Calculated properties

The etch step (*O)3SiF + H2O(g) → (*O)2SiF(OH) + *OH (H2O breaking the Si-O back bond; biaxially strained by -2%) on α-cristobalite SiO2(101) with 4.9 single silanols per nm² (1.57 nm² cell) was studied in HSE06-D3(BJ)//r2SCAN+rVV10 with a ωB97M-V cluster correction (remark: not checked against measurements), where its adsorption energy E_ads before reaction (negative = exothermic) equals -0.66 eV and its energy of the product state with respect to the non-interacting reactants equals 0.03 eV.